- TaPd$_2$ (Immm), Sb$_{\mathrm{Pd}}$, 1 of 18 replaced: r²SCAN electronic DOS in a window of about ±0.4 eV centered on the Fermi energy 0.500 states/eV per atom
- Ga$_2$AlAs$_2$P (F222): OFR2 electronic DOS in a window of about ±0.4 eV centered on the Fermi energy 0.331 states/eV per atom
- Fr$_2$ZnF$_5$ (P4/mmm): SCAN+rVV10 electronic DOS in a window of about ±0.4 eV centered on the Fermi energy 0.590 states/eV per atom
- Au$_4$GaSnSb$_2$ (I4/mmm): r²SCAN electronic DOS in a window of about ±0.4 eV centered on the Fermi energy 0.432 states/eV per atom
- Y$_2$Au$_4$ZnGa$_3$ (P$\bar{4}$m2), neutral V$_{\mathrm{Au}}$ (site 3 of 3), supercell size: 30 atoms: GGA-PBEsol electronic DOS in a window of about ±0.4 eV centered on the Fermi energy 0.523 states/eV per atom
- Nb$_4$AuSiC$_2$ (P$\bar{6}$m2), N$_{\mathrm{C}}$, 1 of 8 replaced: rMS-RPBEl electronic DOS in a window of about ±0.4 eV centered on the Fermi energy 0.468 states/eV per atom
- MgRh$_3$B (Pm$\bar{3}$m), neutral B$_{\mathrm{Rh}}$, supercell size: 35 atoms: GGA-PBEsol electronic DOS in a window of about ±0.4 eV centered on the Fermi energy 0.728 states/eV per atom
- rock-salt scandium monoselenide (Fm$\bar{3}$m), Mo$_{\mathrm{Sc}}$, 1 of 16 replaced: HSE electronic DOS in a window of about ±0.4 eV centered on the Fermi energy 0.475 states/eV per atom
- Ti5NbAl2C4 (P3m1): GGA-PBEsol electronic DOS in a window of about ±0.4 eV centered on the Fermi energy 0.334 states/eV per atom
- AlTaC$_2$ (P3m1): r²SCAN electronic DOS in a window of about ±0.4 eV centered on the Fermi energy 0.118 states/eV per atom
- PrNi$_4$Cd (F$\bar{4}$3m), Hg$_{\mathrm{Cd}}$, 1 of 4 replaced: r²SCAN (remark: doubtful: the cells may be in different spin or electronic states, so their differences needn't come from the stated change) electronic DOS in a window of about ±0.4 eV centered on the Fermi energy 1.045 states/eV per atom, electron spin polarization in an energy window around E$_F$ 61.51 %, total spin magnetic moment of the cell 4.702 μ_B
- Sc$_6$SnSe$_5$ (C2/m), neutral Sn$_{\mathrm{Se}}$ (site 1 of 3), supercell size: 36 atoms: GGA-PBEsol electronic DOS in a window of about ±0.4 eV centered on the Fermi energy 0.463 states/eV per atom
- MgIrRhAl (F$\bar{4}$3m), neutral V$_{\mathrm{Mg}}$, supercell size: 32 atoms: r²SCAN+D3(BJ) electronic DOS in a window of about ±0.4 eV centered on the Fermi energy 0.383 states/eV per atom
- Pt$_4$S$_3$Se$_3$Te$_2$ (P1), Bi$_{\mathrm{Te}}$ (site 1 of 2), 1 of 4 replaced: rVV10 electronic DOS in a window of about ±0.4 eV centered on the Fermi energy 0.391 states/eV per atom
- BaSr$_5$In$_2$Ga$_2$Sn$_4$ (C2): MS0 electronic DOS in a window of about ±0.4 eV centered on the Fermi energy 0.317 states/eV per atom
- B1 chromium nitride: DFT-LDA (remark: not the ground state) electronic DOS in a window of about ±0.4 eV centered on the Fermi energy 1.095 states/eV per atom, electron spin polarization in an energy window around E$_F$ 48.35 %
- Ti$_2$Pt$_3$Pd$_3$ (P6$_3$/mmc), neutral Ti$_{\mathrm{Pd}}$, supercell size: 48 atoms: vdW-DF2 electronic DOS in a window of about ±0.4 eV centered on the Fermi energy 0.557 states/eV per atom
- ZrRuNiIn (F$\bar{4}$3m): TM electronic DOS in a window of about ±0.4 eV centered on the Fermi energy 0.676 states/eV per atom
- Sc$_4$AsTe$_3$ (Cmmm), P$_{\mathrm{As}}$, 1 of 4 replaced: r²SCAN electronic DOS in a window of about ±0.4 eV centered on the Fermi energy 0.564 states/eV per atom
- DyAgCu4 (I-4m2): HSE electronic DOS in a window of about ±0.4 eV centered on the Fermi energy 0.378 states/eV per atom, electron spin polarization in an energy window around E$_F$ -11.46 %, maximum local spin moment 5.077 μ_B
- AgAuSn (F$\bar{4}$3m), neutral Sn$_{\mathrm{Ag}}$, supercell size: 24 atoms: HSE electronic DOS in a window of about ±0.4 eV centered on the Fermi energy 0.323 states/eV per atom
- Pd5CuAs (P4/mmm): r²SCAN electronic DOS in a window of about ±0.4 eV centered on the Fermi energy 0.561 states/eV per atom
- TiAl3 (I4/mmm): r²SCAN+D3(BJ)-ATM electronic DOS in a window of about ±0.4 eV centered on the Fermi energy 0.352 states/eV per atom
- luzonite Cu$_3$AsS$_4$: DFT-LDA electronic DOS in a window of about ±0.4 eV centered on the Fermi energy 0.208 states/eV per atom
- Ta2Co (I4/mcm): BLYP electronic DOS in a window of about ±0.4 eV centered on the Fermi energy 0.923 states/eV per atom
- La$_2$AsSe (Pmmn): HSE electronic DOS in a window of about ±0.4 eV centered on the Fermi energy 0.299 states/eV per atom
- Ni$_4$AuAl$_3$ (P4/mmm), Zn$_{\mathrm{Al}}$ (site 1 of 3), 1 of 12 replaced: HSE12s electronic DOS in a window of about ±0.4 eV centered on the Fermi energy 0.350 states/eV per atom
- SrMg$_6$Ga$_2$ (P4/mmm): PBEsol+D3(BJ) electronic DOS in a window of about ±0.4 eV centered on the Fermi energy 0.406 states/eV per atom
- Ba5Pd2Bi (Fmmm), neutral Pd interstitial, 32-atom cell: HSE electronic DOS in a window of about ±0.4 eV centered on the Fermi energy 0.656 states/eV per atom
- Nb$_2$W$_2$S$_5$Se$_3$ (P1), Te$_{\mathrm{Se}}$ (site 3 of 3), 1 of 6 replaced: r²SCAN+rVV10 electronic DOS in a window of about ±0.4 eV centered on the Fermi energy 0.366 states/eV per atom
- Sr$_2$Pt$_4$Ga$_3$Bi (C222), Zn$_{\mathrm{Ga}}$ (4-fold site), 1 of 9 replaced: BLYP electronic DOS in a window of about ±0.4 eV centered on the Fermi energy 0.447 states/eV per atom
- Ru$_4$Rh$_5$ (I4/mmm), Pd$_{\mathrm{Rh}}$ (next to 8 Rh and 4 Ru), 1 of 15 replaced: r²SCAN electronic DOS in a window of about ±0.4 eV centered on the Fermi energy 0.956 states/eV per atom